Co5Al2Ga4 (Imm2) / MACE-MPA-0 (machine-learned potential) / isotropic shear modulus μ (Hill approximation) 83.48 GPa / Young's modulus (Voigt–Reuss–Hill average) 212.9 GPa / highest Γ-point phonon frequency of the simulation cell 322.0 cm⁻¹ / ΔH_mix relative to Co5Ga6 (Immm) and Co5Al6 (Immm) -4.766 meV per atom / VRH Poisson's ratio 0.275 / longitudinal wave speed cL in a polycrystal 5.985 km/s
Hf2NbSb (P4/mmm), Nb-site Zr, 1 in 8 / OFR2 / density of states N(E) averaged over approximately EF ± 0.4 eV 0.693 states/eV per atom
La3GaO (C2/m) / BEEF-vdW / density of states N(E) averaged over approximately EF ± 0.4 eV 0.980 states/eV per atom
D019 Fe3Sn (P63/mmc), Fe-site In, 1 in 18 / DFT-r2SCAN / density of states N(E) averaged over approximately EF ± 0.4 eV 0.530 states/eV per atom / spin polarization around the Fermi energy -37.69 % / net spin magnetic moment per cell 45.75 μB / maximum spin magnetic moment on a single atom 2.848 μB